DFT results

HSE06 hybrid DFT predicts that the Ga$_{Mg}$–Ti$_{Mg}$ center in rocksalt magnesium oxide (charge 0, spin 1/2, about C2v symmetry, nucleus: Mg with 6 O at 2.01 to 2.12 Å, 5.0 Å from the atom with the most spin, mean of 2 alike) (remark: this charge is never the stable one) has a ²⁵Mg quadrupolar coupling constant C$_Q$ of -5.16 MHz, an electric field gradient asymmetry parameter of 0.02 and a Voronoi atomic spin population ρ of -0.001 electrons.